With HSE06-D3(BJ)//r2SCAN+rVV10, we obtain for the reaction O-H* + SiMe3Cl + H2O → O-SiMe3* + HCl + H2O (first ligand exchange) on α-cristobalite SiO2(101) with 4.9 single silanols per nm² (1.63 nm² cell) (remark: r2SCAN+rVV10 missed its lab check on barriers) an Ea (relative to the adsorbed state) of 1.25 eV, an apparent barrier referenced to separated reactants of -0.09 eV and a reverse barrier from an intermediate of 1.18 eV.
With rev-vdW-DF2//r2SCAN+rVV10, we obtain for the reaction B2H6 → B2H5* + H* (opening one of the surface's Si-Si bonds) on H/Si(100)-(2×1) at one H per dimer atom (1.18 nm² supercell) (remark: r2SCAN+rVV10 missed its lab check on barriers; a lower path may exist) an activation energy Ea referenced to the adsorbed state of 2.83 eV and a transition-state energy referenced to the reactants at infinite separation of 2.63 eV.